Al on the Si site at the (011) twin boundary in C54 TiSi2 (on the Si site 1.1 Å from the boundary plane, 1 solute atom per 1.13 nm², a < b < c setting) was studied in r2SCAN (remark: not checked against measurements), where its solute segregation energy, referenced to a substitutional site in bulk TiSi2 (negative values favour segregation) equals 0.04 eV.